Computed values

1. AgTiF6 [C2/m]: r2SCAN+rVV10 calculated electronic band gap 1.2 eV
2. YSnOSe2 [P4/nmm, No. 129]: HSE06 hybrid DFT calculated electronic band gap 0.0 eV
3. C4H7N3O5S [Cc]: r2SCAN+rVV10 calculated electronic band gap 3.9 eV
4. Ba3Nb2O5S2 [I4/mmm, No. 139]: HSE06 hybrid DFT calculated electronic band gap 0.0 eV
5. TbDyAg2S4 [Cmm2, No. 35]: r2SCAN meta-GGA (remark: 4f levels left out) calculated electronic band gap 1.6 eV
6. SnO2 [Pbcn, No. 60]: HSE06 hybrid DFT calculated electronic band gap 3.0 eV [experiment: SnO2 (rutile, P42/mnm): band gap = 3.7 eV]
7. Eu(OH)2I [P21/m, No. 11]: HSE06 hybrid DFT calculated electronic band gap 0.0 eV
8. CaMg3Si3O10 [P-1, No. 2]: HSE06 hybrid DFT calculated electronic band gap 5.4 eV
9. Y2Ga [Pmmn, No. 59]: r2SCAN meta-GGA calculated electronic band gap 0.0 eV
10. Pt5GeP [P4/mmm, No. 123]: r2SCAN meta-GGA calculated electronic band gap 0.0 eV
11. Rb2UTe4 [I4/mmm]: HSE06 hybrid DFT calculated electronic band gap 0.0 eV
12. CuCrHfS4 [Cm, No. 8]: HSE06 hybrid DFT calculated electronic band gap 1.6 eV
13. AcPuN3 [C2/m, No. 12]: r2SCAN meta-GGA calculated electronic band gap 0.7 eV
14. Hf3Pt2Si3 [Cmcm]: r2SCAN meta-GGA calculated electronic band gap 0.0 eV
15. rhombohedral PrZnPO: HSE06 hybrid DFT (remark: 4f levels left out) calculated electronic band gap 2.0 eV
16. Sc3HfIn [P21/m, No. 11]: r2SCAN meta-GGA calculated electronic band gap 0.0 eV